DFT results

HgInSSe (P-6m2, #187)
functional: DFT (LDA)
density of states N(E) averaged over approximately E<sub>F</sub> ± 0.2 eV: 0.265 states/eV per atom
average Fermi velocity: 7.585 10⁵ m/s